Q: What does r²SCAN-D4//ωB97X-D3(BJ) give for the ionizing collision of an electron with a free RhOBr$_2$ molecule producing RhOBr + Br⁺ + 2e (remark: not checked against measurements)?
A: The thermochemical threshold energy at 0 K is 14.60 eV.

Q: What does PBE0-D3(BJ)//ωB97X-D3(BJ) give for the gas-phase dissociative ionization e⁻ + c-C5F8 → C5F7⁺ (SMILES F[C]1C(F)=C(F)C(F)(F)C1(F)F) + F + 2 e⁻ (parent molecule: octafluorocyclopentene)?
A: The thermochemical threshold energy at 0 K is 12.95 eV.

Q: What does B2GP-PLYP-D3(BJ)//ωB97X-D3(BJ) give for the electron-impact fragmentation of TaO$_2$ gas into the cation TaO⁺ and the atomic anion O⁻ (remark: not checked against measurements)?
A: The thermochemical threshold energy at 0 K is 13.37 eV.

Q: What does ωB97M-V//ωB97X-D3(BJ) give for the gas-phase dissociative electron attachment e⁻ + CHF2CF2 → CHF2CF + F⁻ (parent molecule: 1,1,2,2-tetrafluoroethyl radical) (remark: not checked against measurements)?
A: The thermochemical threshold energy at 0 K is 1.38 eV.

Task: estimate the PBE0-D3(BJ)//ωB97X-D3(BJ) result for the gas-phase ion-pair formation e⁻ + InH3(OMe2) → InH3⁻ + Me2O⁺ + e⁻ (remark: not checked against measurements).
Answer: thermochemical threshold energy at 0 K 9.53 eV

Q: What does PBE0-D3(BJ)//ωB97X-D3(BJ) give for the gas-phase dissociative electron attachment e⁻ + C5F10O → i-C3F7⁻ + CF3CO (parent molecule: perfluoro(3-methyl-2-butanone)) (remark: not checked against measurements)?
A: The thermochemical threshold energy at 0 K is 0.74 eV.

Q: What does CCSD(T)//ωB97X-D3(BJ) give for the ionizing collision of an electron with a free SiH(OH)$_3$ molecule producing Si(OH)$_3$ + H⁺ + 2e (remark: not checked against measurements)?
A: The thermochemical threshold energy at 0 K is 17.75 eV.

Task: estimate the CCSD(T)//ωB97X-D3(BJ) result for the ionizing collision of an electron with a free HfClBr$_2$ molecule producing HfClBr + Br⁺ + 2e (remark: not checked against measurements).
Answer: thermochemical threshold energy at 0 K 16.09 eV

Task: estimate the r²SCAN-D4//ωB97X-D3(BJ) result for the gas-phase ion-pair formation e⁻ + AlCl2(OiPr) → AlCl(OiPr)⁺ (rearranged) + Cl⁻ + e⁻ (remark: not checked against measurements).
Answer: thermochemical threshold energy at 0 K 8.49 eV

Q: What does ωB97M-V//ωB97X-D3(BJ) give for the gas-phase dissociative electron attachment e⁻ + TeHMe → TeH⁻ + CH3 (remark: not checked against measurements)?
A: The thermochemical threshold energy at 0 K is 0.21 eV.

Q: What does ωB97M-V//ωB97X-D3(BJ) give for the gas-phase dissociative electron attachment e⁻ + GaMe2(acac) → GaMe2⁻ + acac (acac: acetylacetonato) (remark: not checked against measurements)?
A: The thermochemical threshold energy at 0 K is 3.69 eV.

Q: What does PBE0-D3(BJ)//ωB97X-D3(BJ) give for dissociative electron attachment to gas-phase SiH$_2$BrI yielding SiH$_2$Br⁻ + I (remark: not checked against measurements)?
A: The thermochemical threshold energy at 0 K is 1.20 eV.

Task: estimate the CCSD(T)//ωB97X-D3(BJ) result for electron-impact dissociative attachment of SeOF$_2$ gas forming SeF$_2$ and O⁻ (remark: not checked against measurements).
Answer: thermochemical threshold energy at 0 K 3.15 eV

Task: estimate the ωB97M-V//ωB97X-D3(BJ) result for the gas-phase ion-pair formation e⁻ + TiCp(OMe)3 → Ti(OMe)3⁺ + Cp⁻ + e⁻ (remark: not checked against measurements).
Answer: thermochemical threshold energy at 0 K 7.82 eV

Task: estimate the CCSD(T)//ωB97X-D3(BJ) result for the gas-phase dissociative electron attachment e⁻ + C3F6 → CF3CFCF + F⁻ (parent molecule: hexafluoropropene) (remark: not checked against measurements).
Answer: thermochemical threshold energy at 0 K 2.05 eV

Q: What does r²SCAN-D4//ωB97X-D3(BJ) give for the gas-phase dissociative electron attachment e⁻ + Co(EtCp) → Co + EtCp⁻ (remark: not checked against measurements)?
A: The thermochemical threshold energy at 0 K is 1.17 eV.

Task: estimate the ωB97M-V//ωB97X-D3(BJ) result for the electron-impact fragmentation of GeCl$_2$(C$_2$H$_4$) gas into the cation GeCl(C$_2$H$_4$)⁺ and the atomic anion Cl⁻ (remark: not checked against measurements).
Answer: thermochemical threshold energy at 0 K 7.10 eV

Task: estimate the r²SCAN-D4//ωB97X-D3(BJ) result for the gas-phase dissociative ionization e⁻ + CrS → Cr⁺ + S + 2 e⁻ (remark: not checked against measurements).
Answer: thermochemical threshold energy at 0 K 10.71 eV

Task: estimate the r²SCAN-D4//ωB97X-D3(BJ) result for the gas-phase dissociative electron attachment e⁻ + Ga(C5Me5) → Ga + C5Me5⁻ (remark: not checked against measurements).
Answer: thermochemical threshold energy at 0 K 2.12 eV

Task: estimate the B2GP-PLYP-D3(BJ)//ωB97X-D3(BJ) result for the gas-phase dissociative ionization e⁻ + ZrF2(NMe2)2 → ZrF2(NMe2) + NMe2⁺ + 2 e⁻ (remark: not checked against measurements; a ground state's spin is unsure; the ion is taken intact, though it has a lower isomer).
Answer: thermochemical threshold energy at 0 K 12.65 eV

Task: estimate the ωB97M-V//ωB97X-D3(BJ) result for the ionizing electron–TiCl(OH) collision producing TiCl + OH⁺ + 2e in the gas phase (remark: not checked against measurements).
Answer: thermochemical threshold energy at 0 K 18.21 eV

Task: estimate the ωB97M-V//ωB97X-D3(BJ) result for the gas-phase dissociative ionization e⁻ + SbH2(NMe2) → SbH(NMe2) + H⁺ + 2 e⁻ (remark: not checked against measurements).
Answer: thermochemical threshold energy at 0 K 16.09 eV

Q: What does B2GP-PLYP-D3(BJ)//ωB97X-D3(BJ) give for the gas-phase dissociative ionization e⁻ + ZnEt(nBu) → ZnEt + nBu⁺ (rearranged) + 2 e⁻ (remark: not checked against measurements)?
A: The thermochemical threshold energy at 0 K is 9.86 eV.

Q: What does ωB97M-V//ωB97X-D3(BJ) give for dissociative electron ionisation of an isolated PH(CF$_3$) molecule into PH⁺, neutral CF$_3$ and 2 outgoing electrons (remark: not checked against measurements)?
A: The thermochemical threshold energy at 0 K is 12.90 eV.

Task: estimate the ωB97M-V//ωB97X-D3(BJ) result for the gas-phase dissociative ionization e⁻ + SiMe3(OAc) → SiMe2(OAc) + CH3⁺ + 2 e⁻ (remark: not checked against measurements).
Answer: thermochemical threshold energy at 0 K 13.70 eV

Q: What does r²SCAN-D4//ωB97X-D3(BJ) give for the gas-phase dissociative ionization e⁻ + AlH(SMe) → Al(SMe)⁺ + H + 2 e⁻ (remark: not checked against measurements)?
A: The thermochemical threshold energy at 0 K is 10.05 eV.

Task: estimate the r²SCAN-D4//ωB97X-D3(BJ) result for the gas-phase dissociative ionization e⁻ + MoCpF → MoF + Cp⁺ + 2 e⁻ (remark: not checked against measurements).
Answer: thermochemical threshold energy at 0 K 11.94 eV

Q: What does ωB97M-V//ωB97X-D3(BJ) give for the gas-phase dissociative ionization e⁻ + InH(OtBu) → InH + OtBu⁺ (rearranged) + 2 e⁻ (remark: not checked against measurements)?
A: The thermochemical threshold energy at 0 K is 7.73 eV.

Q: What does PBE0-D3(BJ)//ωB97X-D3(BJ) give for the gas-phase ion-pair formation e⁻ + SnMe3(OCH2CF3) → SnMe2(OCH2CF3)⁺ + CH3⁻ + e⁻ (remark: not checked against measurements)?
A: The thermochemical threshold energy at 0 K is 9.49 eV.

Q: What does CCSD(T)//ωB97X-D3(BJ) give for the gas-phase dissociative electron attachment e⁻ + BMe2(NMe2) → BMe(NMe2)⁻ + CH3 (remark: not checked against measurements)?
A: The thermochemical threshold energy at 0 K is 4.33 eV.

Task: estimate the B2GP-PLYP-D3(BJ)//ωB97X-D3(BJ) result for the gas-phase dissociative ionization e⁻ + SnMeF3 → SnF3⁺ + CH3 + 2 e⁻ (remark: not checked against measurements).
Answer: thermochemical threshold energy at 0 K 13.18 eV

Task: estimate the PBE0-D3(BJ)//ωB97X-D3(BJ) result for the gas-phase dissociative electron attachment e⁻ + GaMe(hfac) → Ga(hfac)⁻ + CH3 (hfac: hexafluoroacetylacetonato) (remark: not checked against measurements).
Answer: thermochemical threshold energy at 0 K -0.41 eV